Computed values

Co(CO)₂(NO) on Co(0001) by rev-vdW-DF2 (remark: some starts fell apart, so it may be short-lived) → shortest bond from adsorbate Co to surface Co 2.38 Å, shortest bond from adsorbate C to surface Co 1.84 Å, longest Co-C bond length within the adsorbate 1.96 Å, C-O bond length within the adsorbate 1.18 Å, Co-N bond length within the adsorbate 1.64 Å, N-O bond length within the adsorbate 1.16 Å